Calculated properties

## rhombohedral barium titanate (R3m, No. 160), Sb incorporated on the Ti sublattice (SbTi), μ_Sb − μ_Sb(elemental) = 0 eV, μ_Ti − μ_Ti(elemental) = 0 eV
r2SCAN with HSE06 band edges results
remark: not checked against measurements
defect formation energy ΔHD,q (q = +1, EF = EV): 2.99 eV
formation energy (EF = Eg/2): 4.97 eV

## Ge₄Se₃S (P1̄, No. 2), Ag interstitial defect (Agᵢ), chemically ordered alloy, growth conditions giving the lowest formation energy, Δμ(Ag) = 0 eV with respect to elemental Ag
r2SCAN+rVV10 with HSE06 band edges results
remark: a lower state may be missing; the defect may not keep this charge in a larger cell; not checked against measurements
defect formation energy ΔHD,q (q = +3, EF = EV): 0.99 eV
defect formation energy ΔHD,q (q = +2, EF = EV): 0.65 eV

## calcium fluoride (Fm3̄m, No. 225), Nb incorporated on the Ca sublattice (NbCa), using elemental reference phases for the atomic chemical potentials
HSE results
remark: a hybrid suits this metal reservoir poorly; not checked against measurements
defect formation energy ΔHD,q (q = -1, EF = EV): 15.82 eV

## cubic aluminum phosphide, Mn incorporated on the Al sublattice (MnAl), growth conditions chosen to minimise the dopant's formation energy, chemical potentials of -0.71 eV (Mn) and -0.98 eV (Al) referenced to the elements
r2SCAN with HSE06 band edges results
remark: not checked against measurements
defect formation energy ΔHD,q (q = +1, EF = EV): 0.79 eV
defect formation energy ΔHD,q (q = 0, EF = EV): 1.23 eV
defect formation energy ΔHD,q (q = -1, EF = EV): 2.19 eV
formation energy (EF = Eg/2): 1.05 eV